wurtzite AlN in P6_3mc, no. 186, native N interstitial next to an Y-on-Al substitution, charge +2, spin 1/2, about C1 symmetry, nucleus: N with 1 N at 1.19 Å, 2 Al at 1.96 to 2.00 Å and 1 Y at 2.42 Å, part of the defect, 1.19 Å from the atom with the most spin by r2SCAN on HSE06 geometries (remark: in a test radical the isotropic part was over 25% off the all-electron value) → isotropic hyperfine parameter A_iso of ¹⁴N 8.68 MHz, dipolar hyperfine coupling T of ¹⁴N (A∥ = A_iso + 2T) 16.5 MHz
beta-Si3N4, Tc-on-Si substitution, charge +2, spin 1/2, about Cs symmetry, nucleus: N with 2 Si at 1.78 to 1.79 Å and 1 Tc at 1.83 Å, 1.83 Å from the atom with the most spin by DD-PBE0 on HSE06 geometries → isotropic hyperfine parameter A_iso of ¹⁴N -3.98 MHz, dipolar hyperfine coupling T of ¹⁴N (A∥ = A_iso + 2T) 2.28 MHz, e²Qq/h (¹⁴N) 0.90 MHz, local spin population from Voronoi analysis 0.008 electrons